DFT results

Calculations on Br substituting for Te in SnTe2 (Pa-3) (1 in 16) with GGA-PBEsol yield a D(E) averaged from about 0.4 eV below to about 0.4 eV above EF of 0.292 states/eV per atom.

Calculations on the neutral barium vacancy in cubic PbBaSO6 (F-43m) (periodic cell with 36 atoms) with GGA-PBE (remark: doubtful: the average over energy may be far from the value at the Fermi level itself, and can even change the other way) yield a D(E) averaged from about 0.4 eV below to about 0.4 eV above EF of 0.879 states/eV per atom.

With r²SCAN, we obtain for neutral antisite palladium on the cobalt sublattice (site 2 of 5) in monoclinic PdCo5 (Cm) (periodic cell with 36 atoms) a D(E) averaged from about 0.4 eV below to about 0.4 eV above EF of 0.795 states/eV per atom, a spin polarization near the Fermi level of -67.42 %, a net spin magnetization integrated over the cell of 54 μ_B and a maximum atom-resolved spin moment of 1.980 μ_B.

Calculations on a neutral C vacancy in Hf2CN (R-3m) (28-atom cell) with TPSS yield a D(E) averaged from about 0.4 eV below to about 0.4 eV above EF of 0.246 states/eV per atom.

With vdW-DF2, we obtain for trigonal AlNbTiC (P-3m1) a D(E) averaged from about 0.4 eV below to about 0.4 eV above EF of 0.368 states/eV per atom.

With r²SCAN, we obtain for Mo substituting for W in TiWRh2 (P4/mmm) (25% Mo) a D(E) averaged from about 0.4 eV below to about 0.4 eV above EF of 0.813 states/eV per atom.

With GGA-PBEsol, we obtain for cubic In (Fm-3m) (remark: doubtful) a D(E) averaged from about 0.4 eV below to about 0.4 eV above EF of 0.479 states/eV per atom.

Calculations on Cl substituting for S in Pt2SSe2Te (Cm) (1 in 6) with GGA-PBEsol yield a D(E) averaged from about 0.4 eV below to about 0.4 eV above EF of 0.313 states/eV per atom.

Calculations on hexagonal MoTaN2 (P6_3/mmc) with GGA-PBE yield a D(E) averaged from about 0.4 eV below to about 0.4 eV above EF of 0.287 states/eV per atom.

With GGA-PBEsol, we obtain for carbon incorporated on the nitrogen sublattice (site 2 of 2) in δ-MoN (P6_3mc) (substituted fraction x = 1/16) a D(E) averaged from about 0.4 eV below to about 0.4 eV above EF of 0.427 states/eV per atom.

With GGA-PBE, we obtain for Pt7Cu (Fm-3m) a D(E) averaged from about 0.4 eV below to about 0.4 eV above EF of 1.178 states/eV per atom.

Calculations on rhombohedral In3Te4 (R-3m) with rVV10 yield a D(E) averaged from about 0.4 eV below to about 0.4 eV above EF of 0.331 states/eV per atom.

With r²SCAN, we obtain for Cl substituting for O in Y2CO (R-3m) (1 in 7) (remark: doubtful: the average over energy may be far from the value at the Fermi level itself, and can even change the other way) a D(E) averaged from about 0.4 eV below to about 0.4 eV above EF of 0.097 states/eV per atom.

Calculations on the neutral niobium vacancy in orthorhombic Ti3NbSi4 (Pmmm) (periodic cell with 32 atoms) with revPBE yield a D(E) averaged from about 0.4 eV below to about 0.4 eV above EF of 0.645 states/eV per atom.

With optB88-vdW, we obtain for rhombohedral TaHfC2 (R-3m) a D(E) averaged from about 0.4 eV below to about 0.4 eV above EF of 0.267 states/eV per atom.

With LDA, we obtain for gallium incorporated on the thallium sublattice in rhombohedral PbTl (R-3m) (12.5% Ga-doped) a D(E) averaged from about 0.4 eV below to about 0.4 eV above EF of 0.461 states/eV per atom.

Calculations on rock-salt ZrN (Fm-3m) with RPBE yield a D(E) averaged from about 0.4 eV below to about 0.4 eV above EF of 0.313 states/eV per atom.

With GGA-PBE, we obtain for B substituting for C (next to 2 Hf and 4 Ta) in Hf3Ta2C5 (Immm) (20% B) a D(E) averaged from about 0.4 eV below to about 0.4 eV above EF of 0.217 states/eV per atom.

Calculations on lead incorporated on the aluminum sublattice in cubic AlNiCuAg (F-43m) (substituted fraction x = 1/8) with GGA-PBE yield a D(E) averaged from about 0.4 eV below to about 0.4 eV above EF of 0.414 states/eV per atom.

Calculations on H substituting for O (next to 2 Ru) in Sr2TiRuO6 (P4/mmm) (1 in 24) with LDA yield a D(E) averaged from about 0.4 eV below to about 0.4 eV above EF of 0.433 states/eV per atom.

With GGA-PBE, we obtain for Bi substituting for Os in LiOsO3 (R-3c) (1 in 8) a D(E) averaged from about 0.4 eV below to about 0.4 eV above EF of 0.552 states/eV per atom.

Calculations on Ag3As (P63/mmc) with r²SCAN yield a D(E) averaged from about 0.4 eV below to about 0.4 eV above EF of 0.270 states/eV per atom.

With AM05, we obtain for cubic ordered Si0.5Sn0.125Ge0.375 (Pm-3m) a D(E) averaged from about 0.4 eV below to about 0.4 eV above EF of 0.575 states/eV per atom.

Calculations on carbon incorporated on the boron sublattice in AlB2-type VB2 (P6/mmm) (substituted fraction x = 1/16) with GGA-PBEsol yield a D(E) averaged from about 0.4 eV below to about 0.4 eV above EF of 0.426 states/eV per atom.

Calculations on monoclinic Ti2WNbO8 (Pm) with r²SCAN yield a D(E) averaged from about 0.4 eV below to about 0.4 eV above EF of 0.409 states/eV per atom.

Calculations on arsenic incorporated on the silicon sublattice (next to 3 Pb and 1 Si) in rhombohedral PbSi3 (R3m) (16.7% As-doped) with SCAN yield a D(E) averaged from about 0.4 eV below to about 0.4 eV above EF of 0.363 states/eV per atom.

Calculations on the neutral carbon vacancy (next to 1 Nb, 2 Ta and 3 Ti) in monoclinic Ta2NbTi2C5 (C2/m) (periodic cell with 30 atoms) with GGA-PBE yield a D(E) averaged from about 0.4 eV below to about 0.4 eV above EF of 0.315 states/eV per atom.

Calculations on oxygen incorporated on the nitrogen sublattice (site 5 of 8) in trigonal ordered W0.375Mo0.625N (P3m1) (12.5% O-doped) with AM05 yield a D(E) averaged from about 0.4 eV below to about 0.4 eV above EF of 0.475 states/eV per atom.

With r2SCAN+rVV10, we obtain for a neutral interstitial carbon atom in cubic Laves phase Rh2Sr (periodic cell with 24 atoms) a D(E) averaged from about 0.4 eV below to about 0.4 eV above EF of 0.890 states/eV per atom.

Calculations on AuBe5-type Ni5Zr with GGA-PBEsol (remark: doubtful) yield a D(E) averaged from about 0.4 eV below to about 0.4 eV above EF of 1.102 states/eV per atom and a spin polarization near the Fermi level of -10.47 %.

Calculations on neutral antisite germanium on the silicon sublattice (next to 3 Ge, 6 Si and 5 Ti) in orthorhombic ordered TiGe0.5Si1.5 (C222) (periodic cell with 24 atoms) with r²SCAN yield a D(E) averaged from about 0.4 eV below to about 0.4 eV above EF of 0.326 states/eV per atom.

With r²SCAN, we obtain for a neutral Ta vacancy (site 1 of 2) in ZrTa4C5 (C2/m) (30-atom cell) a D(E) averaged from about 0.4 eV below to about 0.4 eV above EF of 0.238 states/eV per atom.